Task: estimate the LAK on r2SCAN geometries result for β-Ga2O3 (C2/m) with Te on 4.17% of the Ga sites (1.6×10²¹ cm⁻³) (periodic array of neutral dopants, site beside 6 O, at the undoped r2SCAN lattice, site symmetry m, no spin-orbit coupling) (remark: not checked against measurements; another form is close in energy, and other methods may prefer it).
Answer: computed mean energy of the minority-spin Te s level in the gap (above the valence band edge) 1.42 eV, computed bottom of the minority-spin Te s level in the gap (above the valence band edge) 1.24 eV, computed top of the minority-spin Te s level in the gap (above the valence band edge) 1.51 eV, filling of the minority-spin Te s level in the gap 100 % and share on Te of the minority-spin Te s level in the gap 27 %